DFT-r2SCAN gives Hf5Ge4 (Pnma) (at 600 K) a median phonon mean free path for heat conduction of 27 nm, a κ-weighted median phonon speed of 2.5 km/s and a thermal-conductivity-weighted median phonon lifetime of 9.5 ps.
r2SCAN+rVV10 gives CdCu2GeTe2Se2 (C2, monoclinic) (absolute temperature 300 K) a median phonon mean free path for heat conduction of 110 nm, a κ-weighted median phonon speed of 2.0 km/s and a thermal-conductivity-weighted median phonon lifetime of 47 ps.
DFT-r2SCAN gives YF3 (P-3c1) (at 300 K) a median phonon mean free path for heat conduction of 5.3 nm, a κ-weighted median phonon speed of 2.8 km/s and a thermal-conductivity-weighted median phonon lifetime of 1.8 ps.
DFT-r2SCAN gives perite (BiPbO2Cl) (absolute temperature 300 K) a median phonon mean free path for heat conduction of 12 nm, a κ-weighted median phonon speed of 1.7 km/s and a thermal-conductivity-weighted median phonon lifetime of 8.6 ps.
DFT-r2SCAN predicts that BaCrSe2F (P21/m) (at 300 K) has a median phonon mean free path for heat conduction of 20 nm, a κ-weighted median phonon speed of 2.0 km/s and a thermal-conductivity-weighted median phonon lifetime of 8.9 ps.
DFT-r2SCAN predicts that CrAlZnS4 (Imma, orthorhombic) (absolute temperature 300 K) has a median phonon mean free path for heat conduction of 170 nm, a κ-weighted median phonon speed of 3.6 km/s and a thermal-conductivity-weighted median phonon lifetime of 42 ps.
r2SCAN+rVV10 predicts that PtS2 (R-3m, rhombohedral) (absolute temperature 600 K) has a median phonon mean free path for heat conduction of 160 nm, a κ-weighted median phonon speed of 3.2 km/s and a thermal-conductivity-weighted median phonon lifetime of 34 ps.
DFT-r2SCAN predicts that MnCu2SiS4 (I-42m, tetragonal) (absolute temperature 300 K) has a median phonon mean free path for heat conduction of 130 nm, a κ-weighted median phonon speed of 2.7 km/s and a thermal-conductivity-weighted median phonon lifetime of 40 ps.
DFT-r2SCAN gives Mg2SiO4 (P-3m1, trigonal) (absolute temperature 600 K) a median phonon mean free path for heat conduction of 6.4 nm, a κ-weighted median phonon speed of 4.6 km/s and a thermal-conductivity-weighted median phonon lifetime of 1.4 ps.
DFT-r2SCAN predicts that Al2Nb3C (P4_132, cubic) (absolute temperature 600 K) has a median phonon mean free path for heat conduction of 28 nm, a κ-weighted median phonon speed of 4.0 km/s and a thermal-conductivity-weighted median phonon lifetime of 7.7 ps.
DFT-r2SCAN predicts that MgIn2(BO3)2 (P-1) (at 300 K) has a median phonon mean free path for heat conduction of 20 nm, a κ-weighted median phonon speed of 2.5 km/s and a thermal-conductivity-weighted median phonon lifetime of 7.2 ps.
DFT-r2SCAN gives Al (Fm-3m, cubic) (absolute temperature 600 K) a median phonon mean free path for heat conduction of 4.8 nm, a κ-weighted median phonon speed of 3.5 km/s and a thermal-conductivity-weighted median phonon lifetime of 1.1 ps.